DFT results

- Pt3Ni2Ta4 (space group Imm2): r²SCAN volumetric mass density 17.35 g/cm³, decomposition energy (negative if stable) 70 meV per atom, cohesion energy 6.96 eV per atom, electronic DOS g(EF) 0.62 per eV per atom
- R-Nb2O5: rev-vdW-DF2 volumetric mass density 4.47 g/cm³, decomposition energy (negative if stable) 21 meV per atom; vs measured: Nb2O5 (monoclinic): density 4.6 g/cm³
- Zr12Hf9N22 (space group P-3m1): r²SCAN volumetric mass density 9.69 g/cm³, decomposition energy (negative if stable) 43 meV per atom, cohesion energy 7.28 eV per atom, electronic DOS g(EF) 0.14 per eV per atom
- Be30La2Si3 (space group P-6): PBEsol volumetric mass density 2.96 g/cm³, decomposition energy (negative if stable) 44 meV per atom, electronic DOS g(EF) 0.12 per eV per atom
- ZrHfCa3O7 (space group P21): r²SCAN volumetric mass density 5.19 g/cm³, decomposition energy (negative if stable) 24 meV per atom, cohesion energy 6.72 eV per atom
- NiNb7V7AsO32 (space group P1): r²SCAN+U volumetric mass density 5.40 g/cm³, decomposition energy (negative if stable) 48 meV per atom
- Li3SbTe4 (space group I-42m): r²SCAN+rVV10 volumetric mass density 4.28 g/cm³, cohesion energy 2.81 eV per atom
- SnHg4Mg11Te16 (space group C222), spin-unpolarized: HSEsol volumetric mass density 4.94 g/cm³
- TeO2 (space group P21/c): r²SCAN volumetric mass density 5.55 g/cm³, decomposition energy (negative if stable) 28 meV per atom, cohesion energy 3.68 eV per atom; vs measured: TeO2 (P41212): density 5.9 g/cm³, cohesive energy 241.8 kcal/mol
- Hf3SiO8 (space group I-42m): r²SCAN volumetric mass density 9.07 g/cm³, decomposition energy (negative if stable) 58 meV per atom, cohesion energy 7.44 eV per atom
- Ru2YGe2 (space group I4/mmm): r²SCAN volumetric mass density 8.21 g/cm³, decomposition energy (negative if stable) -91 meV per atom, cohesion energy 5.60 eV per atom, electronic DOS g(EF) 0.44 per eV per atom
- ZnTeO4 (space group Pbcn): r²SCAN+rVV10 volumetric mass density 6.42 g/cm³, decomposition energy (negative if stable) -30 meV per atom, cohesion energy 3.91 eV per atom
- LaNi6Ge4 (space group P-6m2): r²SCAN volumetric mass density 8.44 g/cm³, decomposition energy (negative if stable) 42 meV per atom, cohesion energy 4.74 eV per atom, electronic DOS g(EF) 0.59 per eV per atom
- SrLi2Br4 (space group P4122): r²SCAN volumetric mass density 3.43 g/cm³, decomposition energy (negative if stable) 35 meV per atom, cohesion energy 3.47 eV per atom
- Zn6As3Br2Cl (space group Pbam): r²SCAN+rVV10 volumetric mass density 4.79 g/cm³, decomposition energy (negative if stable) 11 meV per atom, cohesion energy 2.51 eV per atom
- 4H-GaSb (space group P63mc): r²SCAN volumetric mass density 5.52 g/cm³, decomposition energy (negative if stable) 5 meV per atom, cohesion energy 2.92 eV per atom; vs measured: GaSb (zincblende, F-43m): density 5.62 g/cm³, cohesive energy 3 eV per atom
- Ni2Rb2C6O15 (space group R-3c): r²SCAN+U volumetric mass density 2.91 g/cm³, decomposition energy (negative if stable) 57 meV per atom
- MoSrN2 (space group P63/mmc): r²SCAN volumetric mass density 7.13 g/cm³, decomposition energy (negative if stable) 173 meV per atom, cohesion energy 5.03 eV per atom
- Na2IrN (space group Immm): r²SCAN volumetric mass density 5.91 g/cm³, decomposition energy (negative if stable) -154 meV per atom, cohesion energy 3.74 eV per atom, electronic DOS g(EF) 0.18 per eV per atom
- IrSbTe (space group P213): r²SCAN+rVV10 volumetric mass density 11.04 g/cm³, decomposition energy (negative if stable) -99 meV per atom, cohesion energy 4.74 eV per atom; vs measured: density 11.2 g/cm³ (pyrite type, 298 K, ordered, X-ray density)
- TaSiP (space group P4/nmm): r²SCAN volumetric mass density 8.81 g/cm³, decomposition energy (negative if stable) 28 meV per atom, cohesion energy 5.99 eV per atom, electronic DOS g(EF) 0.23 per eV per atom
- AgRb2SbO4 (space group P4/mmm): r²SCAN volumetric mass density 5.80 g/cm³, decomposition energy (negative if stable) 99 meV per atom, cohesion energy 3.59 eV per atom
- Ga2MnMg (space group P4/mmm): r²SCAN volumetric mass density 5.60 g/cm³, decomposition energy (negative if stable) 66 meV per atom, cohesion energy 2.80 eV per atom, electronic DOS g(EF) 0.32 per eV per atom
- Cs2GeSi (space group C2/c): r²SCAN+rVV10 volumetric mass density 3.92 g/cm³, decomposition energy (negative if stable) 16 meV per atom, cohesion energy 2.86 eV per atom